Calculated properties

r2SCAN+rVV10 with HSE06 band edges + a hydrogenic model with r2SCAN's band mass predicts that Au in an interstitial position in zinc-blende InP (remark: a lower state may be missing; spin-orbit coupling matters here, and is left out; less sure for a partly filled d or f shell) has a transition level above valence band (+1/0) of 1.41 eV and a transition level below conduction band (+1/0) of 0.01 eV.
HSE06 predicts that defect complex of an oxygen vacancy and an added hydrogen atom near the a-Al$_{2}$O$_{3}$/a-In$_{3}$GaZn$_{2}$O$_{8}$ heterointerface (1.3 Å from interface 1 on the amorphous In$_{3}$GaZn$_{2}$O$_{8}$ side) (remark: one site in one model; a metastable level; the glass itself may hold the carrier; the passivant doesn't stay bonded at the defect; this method missed its lab check) has a transition level above valence band of amorphous In3GaZn2O8 (+2/+1) of 1.91 eV.
PBEsol on r2SCAN+rVV10 geometries predicts that an interstitial O at the 180° domain wall on (010) in polar orthorhombic (Pca21) HfO2 (opposite tetragonal-mode signs in the two domains, no polar-layer offset (locally Pbca), q = -2, defect at nonpolar parent coordinates (0, 0, 0.5), 53 Å² of DW per defect, DW motion with O crossing the cation plane) (remark: not checked against measurements) has a barrier for the same area of wall without the defect of 0.806 eV.
LAK on r2SCAN geometries gives an O atom (bonded to 1 Ga and 2 Zn; 2.77 Å from the defect) at an O vacancy (charge +2; the missing O was bonded to 2 In and 1 Zn; nearest metals In at 2.1 Å, In at 2.4 Å, Zn at 2.7 Å, Ga at 3.1 Å and Zn at 3.4 Å) in non-crystalline In–Ga–Zn oxide with [In]:[Ga]:[Zn] = 2:1:2 (remark: such values missed their lab check; a learned potential made the glass) a quadrupole coupling C_Q of ¹⁷O of 4.37 MHz.
r2SCAN gives the Σ29 (520)[001] symmetric tilt grain boundary in CsCl-type NiAl a radius of the largest interstitial hole, to the nearest nucleus of 2.11 Å.
LAK on r2SCAN geometries gives an H atom (of a hydroxyl; nearest O at 0.979 and 2.30 Å; its O has Zn at 2.00 Å (which has 4 O), In at 2.28 Å (5 O), In at 2.42 Å (3 O)) at interstitial H (charge -1; as a hydroxyl; nearest metals Zn at 2.5 Å, Zn at 2.6 Å, In at 2.7 Å, In at 2.8 Å and Zn at 2.9 Å) in amorphous In-Ga-Zn oxide (In:Ga:Zn = 1:1:4) (remark: such values missed their lab check, which had only other elements; a learned potential made the glass; it may ionize in a larger cell; metals trap two of the electrons, and in HSE06 such forms are almost never as stable as charge +1) a quadrupole coupling C_Q of ²H of 0.262 MHz and a field-gradient asymmetry η of 0.00.
RPBE predicts that interstitial O at the (112)[1-10] symmetric tilt grain boundary in C11b MoSi2 (solute coverage of 1.22 nm⁻²) (remark: not checked against measurements) has a segregation energy from the same sort of site in bulk MoSi2 (negative if bound) (most stable site) of -1.64 eV.
r2SCAN gives a substitutional Ni impurity at the Si site in hexagonal NbSi$_{2}$ [No. 180] (remark: not checked against measurements) a formation energy relative to that of Ni's most stable site (extreme Nb-rich limit, where a native defect costs no energy) of 0.00 eV, a formation energy relative to that of Ni's most stable site (extreme Si-rich limit, where a native defect costs no energy) of 3.18 eV and a formation energy relative to that of Ni's most stable site (chemical potentials midway between their two extremes) of 0.00 eV.